DFT results

Crystal	Space group	Case	Functional	Remark	Result
gas-phase dissociative electron attachment e⁻ + MoCp2Br2 → MoCpBr2 + Cp⁻	-	-	PBE0-D3(BJ)//ωB97X-D3(BJ)	not checked against measurements	0 K thermochemical threshold energy 0.82 eV
gas-phase reaction Nb(CH3O)5 → Nb(CH3O)4 + CH3O	-	-	a collision-limit estimate on r2SCAN-D4//PBE0-D3(BJ) with Lindemann falloff	not checked against measurements	upper bound on the rate constant as log10(k/s⁻¹), 300 °C, 100 Pa N2 -14.3
Si4O5N2 on (001)-oriented Si	-	Si dangling bond (backed by three Si, a model of the Pb1 centre) with added SH near the interface, d_int = 1.1 Å (in Si, from interface #2)	HSE	one site in one model; shallow levels aren't counted; a lower structure may be missing	q for all E_F within the Si band gap 0.00 e
Pca2₁ Hf0.5Zr0.5O2 with 6.25% Y on cation sites, compensated by vacancies on 1.56% of O sites	-	(111) layer under equibiaxial strain of +2%, one Hf15Zr15Y2O63 special quasi-random cell, domain-wall-free switching through Pbcm with oxygen displaced across the cation layers	r2SCAN+rVV10	-	transition-state cell volume normalized per cation site 34.09 Å^3; calculated E_g (at the transition state) 3.9 eV
CHCHCHCHCH(ads) → CHCHCH(ads) + C2H2(ads) on RhSi(011) with Si termination, MnP structure type, axes b < a < c	-	-	r2SCAN+rVV10//rev-vdW-DF2	not checked against measurements	reaction energy E_rxn, non-interacting separate adsorbates -0.10 eV
gas-phase reaction AlHCl2 → AlCl2 + H	-	-	a collision-limit estimate on ωB97M(2)//PBE0-D3(BJ)	not checked against measurements	upper-bound log10 k(p→∞) at 200 °C, with k in s⁻¹ -22.2; upper-bound log10 k(p→∞) at 300 °C, with k in s⁻¹ -15.4; upper-bound log10 k(p→∞) at 400 °C, with k in s⁻¹ -10.6
bixbyite In2O3	Ia-3, #206	In vacancy, In position of site symmetry S6, defect charge -3	GGA-PBEsol	a lower structure may have been missed; this charge state may not be the stable one	oxygen–vacancy separation for the 6 closest oxygen atoms 2.44 Å
polar Pca2₁ ZrO2 with cation-site fractions of 12.5% La and 12.5% Ta	-	cell and ions relaxed to zero stress, single Zr24La4Ta4O64 SQS cell	GGA-PBEsol	not checked against measurements; the polar phase is strongly distorted	a lattice parameter 5.341 Å; cell parameter b 5.113 Å; cell length c 5.161 Å
amorphous SiO2 with 4.1 OH per nm²	-	reaction O-H* + MoO2Cl2 → O-MoO2Cl* + HCl at a full inhibitor layer of trimethoxy(propyl)silane (bound by Si(nPr)(OMe)3 + H* → SiC5H13O2* + CH4O; 2.8 per nm²), 1.45 nm² cell, gas at 10 Pa	transition-state theory on ωB97M-V//r2SCAN+rVV10	not checked against measurements; one patch of a glass that a learned potential made; the slab has a lower form; with estimated vibrations	Arrhenius activation energy of the reaction from the adsorbed state at 400 °C 1.13 eV; decadic logarithm of the rate coefficient in s⁻¹ for reaction out of the adsorbed state at 400 °C 2.9; log10(k_−1/s⁻¹) for the reverse step at 400 °C 11.7; log10 of the reactive sticking probability at 400 °C -11.2
Ge	-	Cr_{i} defect, most stable configuration of each charge state	r²SCAN	-	relaxation volume in charge state +1 with the Fermi level at the valence band maximum 13.5 Å^3; relaxation volume for q = +1, E_F at the CBM 21.0 Å^3; ∂E^f/∂ε_biax, (001) plane, tensile ε > 0, q = +1, E_F = VBM -79 meV/%; strain derivative of the defect formation energy under uniaxial tension along [110], charge state +1, Fermi level at the VBM -39 meV/%
gaseous Mo(O)H2⁻	-	doublet, anion of: dihydridooxomolybdenum	ωB97X-D3(BJ)	a ground state's spin is unsure	zero-point vibrational energy (ZPVE) 0.360 eV
electron-induced loss of a singly charged hydrogen cation from gas-phase CH2SiH3 leaving neutral SiH2CH2 and 2 free electrons	-	parent molecule: silylmethyl radical	PBE0-D3(BJ)//ωB97X-D3(BJ)	not checked against measurements	0 K thermochemical threshold energy 16.06 eV
reduced-density amorphous InGaZnO4 (ρ = 5.53 g cm⁻³)	-	O atom (bonded to 1 In, 1 Ga and 1 Zn at 1.83 to 2.16 Å), sample 7, generated by quenching, no defect introduced	LAK on r2SCAN geometries	such values missed their lab check; a learned potential made the glass	¹⁷O quadrupole coupling constant (C_Q) 3.68 MHz
perovskite NaTaO3	-	(001) film at +1% biaxial strain, space group P21/m, pseudocubic axes a ≤ b	GGA-PBEsol	not checked against measurements	unit cell parameter a 3.929 Å; unit-cell edge length b 3.929 Å; unit-cell dimension c 3.876 Å; volume per formula unit 59.85 Å^3; ⟨B–X–B⟩ angle (B = octahedral cation, X = bridging anion) 160.1 °; maximum lattice angle deviation from 90° 0.4 °
Be/O co-substituted wurtzite Al0.75Sc0.25N (4.17% of cation sites Be, 4.17% of anion sites O)	-	fully relaxed, single Al34Sc12Be2N46O2 SQS, single domain	HSE	the same calculation in r2SCAN+rVV10 missed its lab check	piezoelectric tensor component d33 15.9 pm/V; piezoelectric tensor component d31 -5.8 pm/V; piezoelectric tensor component d15 -2.3 pm/V; clamped-film piezoelectric coefficient d33,f along c 9.72 pm/V
[Co(C5H7O2)(OH)(H2O)2](aq)	-	trigonal bipyramidal, quartet, ligand bound by 2 carbonyl O; ligand, in any protonation state: acetylacetonate	ωB97M-V/SMD//B3LYP-D4 with no outer waters	-	lowest Wiberg bond order from Co to the ligand's carbonyl O 0.21; highest Wiberg bond order from Co to the ligand's carbonyl O 0.22; WBI(Co–OH) 0.37; smallest WBI between Co and a coordinated water molecule 0.10; max. WBI(Co–OH2) 0.16
amorphous In-Zn oxide (In:Zn = 1:3)	-	O atom (bonded to 1 In and 3 Zn; 2.96 Å from the defect) at an O vacancy holding one H (charge -1; as H on metal; the missing O was bonded to 1 In and 3 Zn; nearest metals Zn at 1.5 Å, Zn at 2.0 Å, Zn at 2.1 Å, In at 2.1 Å and In at 3.5 Å)	HSE06 on r2SCAN geometries	such values missed their lab check; a learned potential made the glass; it may ionize in a larger cell; metals trap two of the electrons, and in HSE06 such forms are almost never as stable as charge +1	¹⁷O quadrupole coupling constant (C_Q) -2.71 MHz
one Sr atom on free-standing graphene with a divacancy whose 4 rim atoms each carry one H	-	where it lands	r2SCAN+rVV10	-	Bader charge on the Sr atom 1.40 e; atomic moment of strontium by Hirshfeld analysis 0.00 μB; total magnetisation 0 μB; distance of closest approach between Sr and C atoms 2.50 Å
Ge dangling bond (backed by two Si and one Ge) with added H near the interface of SiO2 on relaxed Si0.5Ge0.5(001)	-	at a depth of 0.9 Å in the Si0.5Ge0.5 from interface 1	HSE	one site in one model; a lower structure may be missing; this method missed its lab check	energy required to remove the H atom to a free neutral atom at fixed defect charge 0 3.26 eV; binding energy (BE) relative to gas-phase atomic H (E_F − E_VBM = 0 in Si0.5Ge0.5, positive means bound) 3.26 eV; hydrogen binding energy referenced to the isolated atom (Fermi energy at the center of the Si0.5Ge0.5 bandgap, positive if favorable) 3.10 eV; hydrogen binding energy referenced to the isolated atom in the n-type limit (Fermi energy at the CBM of Si0.5Ge0.5, positive if favorable) 2.64 eV
gaseous SiBr(NMe2)3	-	name: bromotris(dimethylamino)silane	ωB97M-V//ωB97X-D3(BJ)	not checked against measurements	first vertical ionization energy 8.32 eV; ionization energy (adiabatic) 7.66 eV
isolated system of one neutral arsenic atom and one neutral iodine atom	-	zero of energy at infinitely separated atoms, lowest electronic state obtained	scalar-relativistic PBE0	not checked against measurements	interaction energy at a separation of 2.2 Å -1.724 eV; interaction energy at a separation of 2.4 Å -2.399 eV
amorphous SiO2 with one OH group per six Si atoms (Si36O75H6 model)	-	reaction Si-O + HF → Si-F + H-O of one molecule with one Si-O bond, lowest value found among bonds of this type	r2SCAN on r2SCAN+rVV10 geometries	barely checked against measurements; the glass is a bond-switching model; probably about 0.2 eV too low, to judge by coupled cluster on molecules; the attacked bond doesn't fully break	E_TS (vs. free gas + empty glass) 0.58 eV
NiAl	Pm-3m	step along [1-10] on the (110) surface, unreconstructed, one layer high, from the vicinal (4 4 -1) surface with terraces 11.4 Å wide, lowest-energy edge termination in PBEsol at midway chemical potentials, whose least coordinated atom is Al with 7 neighbours, with 0.5 more Al atoms per period than the crystal and its terraces would have	r2SCAN+rVV10 on rescaled PBEsol geometries	such dipoles came out smaller than the few measured ones	step dipole per period along the edge (positive values lower the work function) 0.226 D
clean Cu(111)	-	band of the C-H stretch of CH bonded to two C (4 modes per cell) at the reacting site after the step aniline → NHPh* + H* (aniline dissociates at a bond to H), 0.9 nm² surface cell	rev-vdW-DF2	not checked against measurements; the product may have lower forms	infrared band strength per cell for out-of-plane polarisation 1.7 km/mol
transition state in the aqueous cleavage of the Hf-N bond of Hf(OH)3-NH2 (a cluster model of the oxidised surface of a nitride of Hf) by water	-	3 further explicit waters, in pure water, hydrolysis; at this point: Hf-N breaks	B3LYP-D4/C-PCM	-	Hf-N bond distance (bond to the leaving group) 3.270 Å; imaginary frequency magnitude 135 1/cm
Cu2O(100) with 5.6 bridging OH per nm² (a model of copper's native oxide)	-	reaction butanal → butanal* (bound by its C and its O), 1.43 nm² cell, gas at 10 Pa	transition-state theory on r2SCAN+rVV10	this method missed its lab check on sticking probabilities	Arrhenius activation energy of the reaction from the adsorbed state at 250 °C 0.77 eV; log10 of the prefactor of the reaction from the adsorbed state in s⁻¹ at 250 °C 11.7; decadic logarithm of the rate coefficient in s⁻¹ for reaction out of the adsorbed state at 250 °C 4.4; log10(k_−1/s⁻¹) for the reverse step at 250 °C 4.5; log10 of the forward turnover frequency in s⁻¹ at 250 °C, neglecting the reverse reaction -1.9
bare Ru(0001)	-	Cl atom (in Cl3Mo; bonded to Mo, and to Ru of the surface; Cl-Mo 2.48 Å, Cl-surface Ru 2.52 Å) of the adsorbed product of the step MoCl4* → MoCl3* + Cl* (earlier: MoCl5 dissociates at its bond to Cl), coverage 0.99 per nm²	r2SCAN ΔSCF on r2SCAN+rVV10 geometries	not checked against measurements; the product may have lower forms	BE(Cl 2p3/2) + Φ(adsorbate-free surface) − BE(Cl 2p3/2, Cl bonded to H in HCl gas) -3.98 eV; initial-state component of the Cl 2p3/2 binding energy shift with respect to Cl bound to H in gaseous HCl, vacuum-referenced by adding the adsorbate-free surface's work function 0.35 eV; final-state relaxation contribution to the Cl 2p3/2 chemical shift from chlorine bonded to hydrogen in the free HCl molecule, vacuum-referenced by adding the adsorbate-free surface's work function -4.33 eV
β-Si3N4	P6_3/m, #176	N_{i} defect, charge -2, spin 1/2, about C1 symmetry, nucleus: Si with 4 N at 1.70 to 1.76 Å, 2.89 Å from the atom with the most spin	HSE	this charge is never the stable one; the isotropic part lacks core polarization	Fermi-contact hyperfine coupling a for silicon-29 5.90 MHz; axial component b of the ²⁹Si hyperfine tensor (A∥ = a + 2b) -0.56 MHz
electron-induced heterolytic cleavage of gas-phase Rh(OAc) into the Rh cation and the OAc anion	-	-	PBE0-D3(BJ)//ωB97X-D3(BJ)	not checked against measurements; an atom's spin-orbit lowering may be too small	0 K thermochemical threshold energy 7.89 eV
clean Co(0001)	-	reaction Ru(tmm)(CO)3 → C7H5O3Ru* + H* (by C-H scission; Ru(tmm)(CO)3 = tricarbonyl(trimethylenemethane)ruthenium), surface cell area 0.84 nm²	r2SCAN+rVV10	this method missed its lab check on barriers	saddle-point energy relative to the isolated reactants -2.39 eV
Ge dangling bond backed by two Si and one Ge near the interface of SiO2 on relaxed Si0.25Ge0.75(001)	-	1.4 Å into the Si0.25Ge0.75 from interface 1, total charge 0, reaction: Ge• + H2 → Ge-H + H	HISS	one path at one site in one model; the released atom ends up bonded, not free; the same calculation in HSE06 missed its lab check	forward energy barrier 1.38 eV; E_a,rev 1.16 eV; energy of the final state relative to the initial state 0.22 eV
unsupported (100) nanosheet comprising 8 cationic layers of t-ZrO2 (P42/nmc)	-	orientation given for a 3.6 × 3.6 × 5.2 Å bulk cell, 1 × 2 nitrogen atoms replacing 1 × 3 oxygen atoms per 37 Å² cell on each face	HSE06 on r2SCAN+rVV10 geometries	this method missed its lab check; it may have no barrier to the lower form; only metastable; the k-mesh can miss a band edge	ionisation energy I from bulk E_v (mean of top and bottom faces) 7.04 eV